Na₂Te₂O₅ [C2/c], substitutional Sb impurity at the Te site, Wyckoff position 8f (0.19, 0.41, 0.45)
functional: r2SCAN with HSE06 band edges
unpaired electron count at charge +1: 0.00
unpaired electron count at charge 0: 1
unpaired electron count at charge -1: 0.00

TiSrN₂ [P4/nmm], substitutional Cr impurity at the Ti site
functional: r2SCAN with HSE06 band edges
remark: further charges may be stable
unpaired electron count at charge +2: 0.00
unpaired electron count at charge +1: 1
unpaired electron count at charge 0: 2

WYB₄ [Pbam], Y vacancy
functional: r2SCAN with HSE06 band edges
remark: further charges may be stable
unpaired electron count at charge -2: 1

GaAl3N4 [Pmn21], Mg on Ga's site
functional: r2SCAN with HSE06 band edges
remark: further charges may be stable
unpaired electron count at charge 0: 1
unpaired electron count at charge -1: 0.00

MoO3 [P63/m], Ta on Mo's site
functional: r2SCAN with HSE06 band edges
unpaired electron count at charge +2: 1
unpaired electron count at charge +1: 0.00
unpaired electron count at charge 0: 1
unpaired electron count at charge -1: 0.00

chalcopyrite CuBSe₂, substitutional As impurity at the Se site
functional: r2SCAN with HSE06 band edges
unpaired electron count at charge 0: 1
unpaired electron count at charge -1: 0.00

orthorhombic Ba₂SiO₄ [Pnma], substitutional K impurity at the Ba site, Wyckoff 4c, x = 0.34, y = 0.25, z = 0.92
functional: r2SCAN with HSE06 band edges
remark: further charges may be stable
unpaired electron count at charge 0: 1
unpaired electron count at charge -1: 0.00

LaSb5O12 [R-3m], interstitial H
functional: r2SCAN with HSE06 band edges
unpaired electron count at charge +1: 0.00
unpaired electron count at charge 0: 1
unpaired electron count at charge -1: 0.00

InF3 [R-3c], Zr on In's site
functional: r2SCAN with HSE06 band edges
remark: further charges may be stable
unpaired electron count at charge +1: 0.00
unpaired electron count at charge 0: 1

GaInZnO₄ [R3m], substitutional K impurity at the In site
functional: r2SCAN with HSE06 band edges
remark: further charges may be stable
unpaired electron count at charge -1: 1
unpaired electron count at charge -2: 0.00

Ti2RhIrAs2 [Pm], Ir vacancy, site 1b at 0.69 0.5 0.56
functional: r2SCAN with HSE06 band edges
unpaired electron count at charge +1: 0.00
unpaired electron count at charge 0: 1

ordered Mg₀.₈Zn₀.₂O [C2/m], Zn vacancy
functional: r2SCAN with HSE06 band edges
remark: further charges may be stable
unpaired electron count at charge -1: 1
unpaired electron count at charge -2: 0.00

AlCa₃N₃ [P2₁/c], substitutional La impurity at the Ca site, atomic position 4e: 0.08, 0.14, 0.15
functional: r2SCAN with HSE06 band edges
remark: further charges may be stable
unpaired electron count at charge +1: 0.00
unpaired electron count at charge 0: 1

ScCuSrSe₃ [P2₁/m], substitutional Zr impurity at the Sc site
functional: r2SCAN with HSE06 band edges
unpaired electron count at charge +1: 0.00
unpaired electron count at charge 0: 1

MoW₂Se₂S₄ [P-6m2], substitutional N impurity at the Se site
functional: r2SCAN+rVV10 with HSE06 band edges
unpaired electron count at charge 0: 1
unpaired electron count at charge -1: 0.00

In₂AgSbTe₂ [Cmc2₁], substitutional C impurity at the Sb site
functional: r2SCAN+rVV10 with HSE06 band edges
unpaired electron count at charge 0: 1
unpaired electron count at charge -1: 0.00